First-principles data

Within r2SCAN, LaAlSi2 in P-3m1 is found to have a bare intraband plasma frequency ħω_p of 3.78 eV, a smallest principal value of unscreened ħω_p of 1.53 eV, an energy of the lowest-lying plasmon of 14.45 eV, a solar absorptivity of the opaque material of 47 %, a fraction of daylight transmitted by a 10-nm-thick film of 30 % and a hyperbolic bandwidth of 0.58 eV.
InTi4Se8 in F-43m was studied in r2SCAN, where its magnetic moment per atom equals 0.00 Bohr magnetons per atom.
Ba5MgZn4 in P4/mmm was studied in r2SCAN, where its CIELAB lightness L* equals 81, its CIELAB a* equals -6, its yellowness (b*) equals -2 and its chroma C* equals 6.
Li4MnSi2O7 in Cc was studied in r2SCAN+U, where its E_hull equals 13 meV atom⁻¹ and its ρ_calc equals 2.90 g/cc.
Within r2SCAN+rVV10, the 237Np Mössbauer spectrum of K2MgNp2Se6 in C2/m is found to have a Np isomer shift relative to NpAl2 of -2 mm/s.
BaCaMgBi2 in Cmc2_1 was studied in GW (G0W0@r2SCAN), where its computed minimum direct band gap equals 1.20 eV, its spectral weight of the quasiparticle peak at the VBM equals 0.77, its Z_CBM equals 0.77, its computed E_g (with SOC) equals 0.54 eV and its computed direct band gap with SOC equals 0.86 eV.
Hf2Ni2Rh4B in I4/mmm was studied in r2SCAN, where its shear modulus equals 94.5 GPa, its modulus of elasticity equals 249 GPa, its Poisson coefficient equals 0.32, its ρ_calc equals 12.3 g/cc, its bulk modulus under hydrostatic loading equals 231 GPa and its A^U equals 0.12.
Within r2SCAN, Dy2Fe12P7 in Pm is found to have an average Bader charge of Dy of 1.57 e, an average Bader charge of Fe of 0.40 e and an average Bader charge of P of -1.13 e.
Within r2SCAN+rVV10, Sr2Eu2Sb2O in I4/mmm is found to have a modulus of the Eu atomic spin moment with SO coupling of 6.61 μB and a total spin moment (SOC included) of 13.96 μB per formula unit.
Ti4CAs2N in P-3m1 was studied in r2SCAN, where its main component V_zz of the EFG tensor at C equals 0.20 ×10²¹ V/m², its η_Q(C) equals 0.00, its main component V_zz of the EFG tensor at As equals -9.03 ×10²¹ V/m², its η_Q(As) equals 0.00, its abs(C_Q) for As equals 67.9 MHz and its frequency of the uppermost As NQR line equals 34.0 MHz.
Zr13S24 in P-1 was studied in r2SCAN (remark: metallic, and in good metals electrons carry most of the heat), where its B/G ratio equals 1.42, its v_l equals 4.51 km s⁻¹, its transverse speed of sound equals 2.72 km s⁻¹, its average sound speed v_avg equals 3.01 km s⁻¹, its Debye characteristic temperature equals 315 K and its κ_min equals 0.69 W/mK.
NdAuSn in P6_3mc was studied in r2SCAN, where its average Bader charge of Nd equals 1.56 e, its average Bader charge of Au equals -1.25 e and its average Bader charge of Sn equals -0.30 e.
Within r2SCAN + SOC, Mn2Fe21B6 in Fm-3m is found to have a spin magnetisation of 1.62 T.
K6FeCl8 in Immm was studied in r2SCAN+U+rVV10, where its average Bader charge of K equals 0.85 e, its average Bader charge of Fe equals 1.38 e and its average Bader charge of Cl equals -0.81 e.
Within r2SCAN, Mn3Pt7 in C2/m is found to have a manganese 3d density of states at the Fermi energy per eV per manganese atom of 0.23 and a platinum 5d density of states at the Fermi energy per eV per platinum atom of 0.71.
Within r2SCAN+rVV10, C20H18S2 in Cmc2_1 is found to have an enthalpy of formation of 0.00 eV/atom.
Mg4GaAl in Amm2 was studied in r2SCAN, where its bare intraband plasma frequency ħω_p equals 7.70 eV, its smallest principal value of unscreened ħω_p equals 7.46 eV, its energy of the lowest-lying plasmon equals 12.51 eV, its plasmonic FOM (−Re ε/Im ε) at 633 nm equals 1.6, its solar absorptivity of the opaque material equals 16 % and its fraction of daylight transmitted by a 10-nm-thick film equals 14 %.
Within HSE06, Na4Sr2SiP4 in Cc is found to have a computed band gap of 1.64 eV.
Tl3YSn2Se6 in C2/m was studied in r2SCAN+rVV10, where its ρλ product along the least favorable axis equals 50.9 ×10⁻¹⁶ Ω m².
Zn7GaAl4 in P-3m1 was studied in r2SCAN, where its wavelength of the reflectance dip equals 620 nm and its dip reflectance equals 82 %.
EuCo2Si2 in I4/mmm was studied in r2SCAN, where its 3p orbital population per Si atom (occupied states) equals 2.8 and its occupied Si 3p band center relative to the Fermi level equals -3.43 eV.
Within r2SCAN, YNiZn4 in P-6m2 is found to have an elastic constant C11 of 164 GPa, an elastic constant C12 of 72.2 GPa, an elastic constant C13 of 67.8 GPa, an elastic constant C33 of 201 GPa and an elastic constant C44 of 56.1 GPa.
Within r2SCAN, Li5NbO5 in C2/m is found to have a shear modulus of 71.7 GPa, a modulus of elasticity of 176 GPa, a Poisson coefficient of 0.23, a ρ_calc of 3.24 g/cc, a bulk modulus under hydrostatic loading of 105 GPa and an A^U of 0.52.
Within r2SCAN, NaSbF6 in Fm-3m is found to have an average Bader charge of Na of 0.93 e, an average Bader charge of Sb of 3.43 e and an average Bader charge of F of -0.73 e.
Within r2SCAN+rVV10, RbGdSe2 in R-3m is found to have a θ_CW of -11 K.
Within r2SCAN, Pd2PtBi in Pmma is found to have a shortest Pt–Pt distance of 2.86 Å, a Pd–Bi nearest-neighbor distance of 2.87 Å, a shortest Pd–Pd distance of 2.87 Å, a Pd–Pt nearest-neighbor distance of 2.87 Å and a Pt–Bi nearest-neighbor distance of 2.87 Å.
CaGe5Br12 in C2/m was studied in r2SCAN+rVV10, where its mean atoms-in-molecules (AIM) basin volume for Ca equals 13.5 Å^3, its mean atoms-in-molecules (AIM) basin volume for Ge equals 17.6 Å^3 and its mean atoms-in-molecules (AIM) basin volume for Br equals 35.8 Å^3.
Within r2SCAN, GdNiZn in P-62m is found to have a gadolinium 5d density of states at the Fermi energy per eV per gadolinium atom of 0.92, a gadolinium 4f density of states at the Fermi energy per eV per gadolinium atom of 0.052, a nickel 3d density of states at the Fermi energy per eV per nickel atom of 0.43 and a zinc 3d density of states at the Fermi energy per eV per zinc atom of 0.010.
Within r2SCAN, Ca2PdCu3Sn4 in P-4m2 is found to have a computed E_g (with SOC) of 0.00 eV.
Within r2SCAN, Ba2AuGa3 in Fmmm (remark: metallic, and in good metals electrons carry most of the heat) is found to have a B/G ratio of 2.20, a v_l of 3.28 km s⁻¹, a transverse speed of sound of 1.75 km s⁻¹, an average sound speed v_avg of 1.95 km s⁻¹, a Debye characteristic temperature of 190 K and a κ_min of 0.40 W/mK.
Rb2NiCl7 in C2/c was studied in r2SCAN+U+rVV10, where its width of the fully spin-polarized energy window below the VBM equals 0.05 eV and its energy separation between the spin-up and spin-down conduction band minima equals 1.47 eV.
Within r2SCAN, LaNiIr in Imma is found to have an abs(C_Q) for Ni of 10.3 MHz and a frequency of the uppermost Ni NQR line of 5.43 MHz.